Simulation summary

Within r²SCAN, an Al dopant on a Hf site neighboring a La dopant on a Hf site in ordered Hf0.5Zr0.5O2 (space group Pc, monoclinic) (chemically ordered alloy) (remark: the host may rearrange around Al_Hf–La_Hf(+1); the host may rearrange around La_Hf(+1)) is found to have an association energy (energy released on pairing) for (Al_Hf–La_Hf)^1+ from Al_Hf^0 + La_Hf^1+ of 1.02 eV.
S on O's site next to interstitial Cu in monoclinic HfO2 (space group P21/c) was studied in HSE (remark: the host may rearrange around S_O–Cu_i(+8); S_O–Cu_i(+8) may not be converged; S_O(+8) may not be converged; a level of S_O–Cu_i may be missing), where its association energy (energy released on pairing) for Fermi level at the host's own trapped hole's level equals -3.35 eV.
A C dopant on a Si site neighboring the Si vacancy in quartz (silicon dioxide) (space group P3221, trigonal) was studied in HSE (remark: C_Si–v_Si(-4) may not be converged; C_Si–v_Si can rearrange into a lower defect; some electrons of C_Si(-2) may be the host's own; the host may rearrange around C_Si(-2); v_Si(-4) may not be converged), where its association energy (energy released on pairing) for E_F at the CBM equals 0.59 eV.
Within PBE0, a Ga dopant on an Al site neighboring the O vacancy in θ-aluminium oxide (space group C2/m, monoclinic) is found to have an association energy (energy released on pairing) for (Ga_Al–V_O)^0 from Ga_Al^0 + V_O^0 of 1.28 eV and an association energy (energy released on pairing) for (Ga_Al–V_O)^1- from Ga_Al^0 + V_O^1- of 1.47 eV.
Within r²SCAN, a Fe dopant on a Ga site neighboring a Zr dopant on a Ga site in monoclinic gallia is found to have an association energy (energy released on pairing) for (Fe_Ga–Zr_Ga)^1+ from Fe_Ga^0 + Zr_Ga^1+ of 0.06 eV and an association energy (energy released on pairing) for (Fe_Ga–Zr_Ga)^0 from Fe_Ga^1- + Zr_Ga^1+ of 0.66 eV.
Interstitial F next to interstitial F in 4H-SiC (space group P63mc) was studied in HSE (remark: the host may rearrange around F_i–F_i(+2)), where its association energy (energy released on pairing) for (F_i–F_i)^2+ from F_i^1+ + F_i^1+ equals 1.38 eV.
Within HSE, a Sc dopant on a Zr site neighboring an Y dopant on a Zr site in monoclinic zirconium oxide (remark: the host may rearrange around Sc_Zr–Y_Zr(0); the host may rearrange around Sc_Zr(+1); the host may rearrange around Y_Zr(+1)) is found to have an association energy (energy released on pairing) for Fermi level at the host's own trapped hole's level of 1.06 eV.
Within HSE, a Li dopant on a Ga site neighboring a S dopant on a N site in wurtzite gallium(III) nitride is found to have an association energy (energy released on pairing) for (Li_Ga–S_N)^1+ from Li_Ga^0 + S_N^1+ of 1.08 eV, an association energy (energy released on pairing) for (Li_Ga–S_N)^0 from Li_Ga^1- + S_N^1+ of 1.32 eV and an association energy (energy released on pairing) for (Li_Ga–S_N)^1- from Li_Ga^2- + S_N^1+ of 1.71 eV.
Within HSE, substitutional Pt neighboring substitutional Sb in diamond cubic elemental silicon (space group Fd-3m, cubic) is found to have an association energy (energy released on pairing) for (Pt_Si–Sb_Si)^1+ from Pt_Si^0 + Sb_Si^1+ of 0.21 eV, an association energy (energy released on pairing) for (Pt_Si–Sb_Si)^0 from Pt_Si^1- + Sb_Si^1+ of 0.52 eV and an association energy (energy released on pairing) for (Pt_Si–Sb_Si)^1- from Pt_Si^1- + Sb_Si^1+ + e⁻ of 0.71 eV.
Within HSE, a Mg dopant on a Zn site neighboring the Ga vacancy in InGaZnO4 (indium gallium zinc oxide) (space group P2/m, monoclinic) (chemically ordered alloy) (remark: v_Ga can rearrange into a lower defect) is found to have an association energy (energy released on pairing) for E_F at the CBM of 0.01 eV.